First-principles data

Task: estimate the harmonic transition-state theory on rev-vdW-DF2 result for the elementary step CH$_3$OH* + Cl* ⟶ CH$_3$O* + HCl* on Cl-precovered Rh(111) at 6.0 Cl per nm² (surface cell area 1.01 nm²) (remark: this method missed its lab check on clean surfaces' barriers).
Answer: log10 of the forward rate constant in s⁻¹ (200 °C, per site at unit coverages) -2.7, log10 of the forward rate constant in s⁻¹ (300 °C, per site at unit coverages) 0.1, log10 of the forward rate constant in s⁻¹ (400 °C, per site at unit coverages) 2.1 and log10 of the backward rate constant in s⁻¹ (300 °C, per site at unit coverages) 8.7

Q: What does harmonic transition-state theory on rev-vdW-DF2 give for the reaction Ni(Me-amd)* → Ni* + Me-amd* on Al/Ni-terminated NiAl(110) precovered with 4.3 CN per nm² (0.94 nm² cell, Me-amd: N,N'-dimethylacetamidinate) (remark: this method missed its lab check on clean surfaces' barriers; the surface itself rearranges; the saddle has no imaginary mode on a rigid slab; the layer rearranges into a higher form than its reference, and a lower one may exist; the search may have missed a lower arrangement of the layer)?
A: The log10 of the forward rate constant in s⁻¹ (200 °C) is 10.7, the log10 of the forward rate constant in s⁻¹ (300 °C) is 10.9 and the log10 of the forward rate constant in s⁻¹ (400 °C) is 11.1.

Task: estimate the harmonic transition-state theory on r²SCAN+rVV10//rev-vdW-DF2 result for dissociation of adsorbed CH$_3$C(CH$_3$)NCHC into CH$_3$C(CH$_2$)NCHC* and H* on Si-terminated CoSi$_2$(111) (remark: the same calculation in rev-vdW-DF2 missed its lab check on barriers).
Answer: log10 of the forward rate constant in s⁻¹ (200 °C) 6.0, log10 of the forward rate constant in s⁻¹ (300 °C) 7.2, log10 of the forward rate constant in s⁻¹ (400 °C) 8.0 and log10 of the backward rate constant in s⁻¹ (300 °C, per site at unit coverages) 6.9

Q: What does harmonic transition-state theory on optB88-vdW//rev-vdW-DF2 give for the elementary step MoO(NH)* → MoON* + H* on β-Mo$_2$N(001) (Mo/N termination) (remark: the same calculation in rev-vdW-DF2 missed its lab check on barriers)?
A: The log10 of the forward rate constant in s⁻¹ (200 °C) is -2.8, the log10 of the forward rate constant in s⁻¹ (300 °C) is 0.0, the log10 of the forward rate constant in s⁻¹ (400 °C) is 2.0 and the log10 of the backward rate constant in s⁻¹ (300 °C, per site at unit coverages) is 3.8.